cubic Ni2Si (Fm-3m), on the lattice of Pd2Si / WC / computed band gap: 0.0 eV; vs observed: unstrained Ni2Si (Pnma): band gap 0 eV (metallic, no gap)
hexagonal NbTa2N3 (P-6) / MS2 / computed band gap: 0.0 eV